Calculated properties

(11-20)-oriented AgCo surface (P-6m2, #187), slab thickness = 8.0 Å; DFT (PBE) (remark: doubtful: it includes the strain energy of another functional's geometry); surface energy: 1.16 J/m²
(11-20)-oriented WSiC2 surface (P3m1, #156), slab thickness = 4.6 Å; r²SCAN+rVV10; surface energy: 2.42 J/m²
fluorite CdF2 (Fm-3m), (111) surface, 6.2 Å film; DFT (r2SCAN); surface energy: 0.48 J/m²
(110)-oriented B20 GaPt surface, slab thickness = 3.5 Å; DFT (PBE) (remark: doubtful: it includes the strain energy of another functional's geometry); surface energy: 1.06 J/m²
(100)-oriented W2TaSi6 surface (C2/m, #12), slab thickness = 7.9 Å; PET-OMat-S (machine-learned potential); surface energy: 2.14 J/m²
(001)-oriented ordered W0.5Mo0.5 surface (Imma, #74), slab thickness = 4.5 Å; PET-OMat-S (machine-learned potential); surface energy: 2.83 J/m²
(11-20)-oriented AlGaInP3 surface (P3m1, #156), slab thickness = 7.9 Å; DFT (PBE) (remark: doubtful: it includes the strain energy of another functional's geometry); surface energy: 0.71 J/m²
(100)-oriented CoRuSi2 surface (P2_1, #4), slab thickness = 4.6 Å; DFT (PBE); surface energy: 2.41 J/m²
(10-10)-oriented Pb3SeTe2 surface (P-3m1, #164), slab thickness = 15.5 Å; DFT (PBEsol); surface energy: 0.43 J/m²
(11-20)-oriented sodium bismuth disulfide surface (R-3m, #166), slab thickness = 6.1 Å; revPBE (remark: doubtful: it includes the strain energy of another functional's geometry); surface energy: 0.54 J/m²
(010)-oriented ordered Al0.75In0.25N surface (Cm, #8), slab thickness = 8.0 Å; DFT (r2SCAN); surface energy: 2.00 J/m²
(100)-oriented WGeSi surface (I4mm, #107), slab thickness = 8.1 Å; PET-OMAD-S (machine-learned potential); surface energy: 2.44 J/m²
(100)-oriented orthorhombic dinickel silicide surface, slab thickness = 4.9 Å; DFT (PBEsol); surface energy: 2.11 J/m²
(11-20)-oriented ordered In0.5Ga0.5N surface (P3m1, #156), slab thickness = 5.0 Å; DFT (PBEsol); surface energy: 1.51 J/m²
(11-20)-oriented ordered Ga0.5Al0.5N surface (P3m1, #156), slab thickness = 6.3 Å; r²SCAN+rVV10 (remark: doubtful: it includes the strain energy of another functional's geometry); surface energy: 2.35 J/m²
(001)-oriented Pb3SSe2 surface (Immm, #71), slab thickness = 19.2 Å; DFT (r2SCAN); surface energy: 0.40 J/m²